First-principles data

Q: What does transition-state theory on r2SCAN+rVV10 with PBEsol's prefactor give for an isolated Fe adatom on Rh(111) (remark: this method missed its lab check on barriers; the slab's magnetism may be an artefact)?
A: The k_hop per path along the easiest direction (T = 25 °C) is 1.5e+09 s⁻¹, the k_hop per path along the easiest direction (T = 100 °C) is 6.7e+09 s⁻¹, the k_hop per path along the easiest direction (T = 250 °C) is 3.8e+10 s⁻¹ and the k_hop per path along the easiest direction (T = 400 °C) is 9.9e+10 s⁻¹.